Calculated properties

compound, space group, method, remark, net magnetization [μB per atom]
Sn5In6Ni6Co3Rb2, R3m, r²SCAN+rVV10, the magnetic order is undecided, 0.16
NbHfO4, I-4m2, r2SCAN, the magnetic order is undecided, 0.00
LiMgCdAlTe4, I-4, HSE06+D3, -, 0.00
Hf2Sc20Ba4Cs2Ge6N17, I4/mmm, r2SCAN, the magnetic order is undecided, 0.02
LiZnAsO4, Pnma, r2SCAN, -, 0.00
Ta4Fe3CoSi4, Pm, r²SCAN+rVV10, -, 0.17
BeSiAs2, Pca2_1, HSE06, -, 0.00
Hf2SiC, P6_3/mmc, r2SCAN, -, 0.00
Os2Re2ZrY, P3m1, r2SCAN, -, 0.00
Ca2TaSbO7, P-4m2, r2SCAN, -, 0.00
BiIn27As26, F-43m, HSEsol, -, 0.00
WFeNaK3O8, P3m1, r²SCAN+U, -, 0.00
CdB2O4, P6_3, r2SCAN, -, 0.00
GdHO, Pnma, r2SCAN, -, 0.00
NaZr8TaC8Bi2, R-3m, r2SCAN, -, 0.00
Nb5GaO12, Cmmm, r2SCAN, the magnetic order is undecided, 0.00
Sc6AsTe7I7, P321, r²SCAN+D4, -, 0.00
Sc2Hf3Co3Cu2Sn2Sb3, R3m, r2SCAN, -, 0.00
K3SbO3, P2_13, r²SCAN+rVV10, -, 0.00
Pd3MnTe8, C2/m, r²SCAN+rVV10, the magnetic order is undecided, 0.00
Ni9Mg2La, R-3m, r2SCAN, -, 0.27
Ag5Hg2, R-3m, optB86b-vdW, -, 0.00
Sr20TiO21, P-3, r2SCAN, -, 0.00
KMg2BF8, P2_1/m, r2SCAN, -, 0.00